Simulation summary

compound; space group; functional; computed band-gap energy [eV]
Ra2MgB6O12; R-3; HSE06 hybrid DFT; 6.82